First-principles data

vdW-DF2 gives the Al₅P₂As₃(112̄0) surface (#160) (6.0 Å thick film) (remark: doubtful: it includes the strain energy of another functional's geometry) a surface energy σ of 0.90 J/m².